Computed values

PBEsol run on rock-salt manganous oxide, neutral O vacancy, simulation box of 32 atoms (remark: not the ground state) finished: DOS within ~0.4 eV of EF = 0.560 states/eV per atom, spin polarization ratio near the Fermi energy = 10.93 %, net spin magnetic moment per cell = 70.92 Bohr magnetons, largest local magnetic moment (spin contribution) = 4.134 Bohr magnetons
LDA run on trigonal In₃P₂Sb (space group P3m1, No. 156), Sn replacing Sb, substituted fraction x = 1/4 (remark: doubtful: the moment doesn't fit the electron count, so bands are partly filled on this k-mesh) finished: net spin magnetic moment per cell = 0.665 Bohr magnetons, largest local magnetic moment (spin contribution) = 0.213 Bohr magnetons